With DFT (r2SCAN), we obtain for cubic CsRb2As (cesium rubidium arsenide) [Fm-3m, No. 225] a volume of 39.1 Å³/atom.
Experimentally, ZrN (Fm-3m) has a work function of 3.9 eV. Calculations on a hexagonal zirconium(III) nitride(11-24) slab [P6_3/mmc, No. 194] with DFT (PBEsol) yield a work function of 2.83 eV.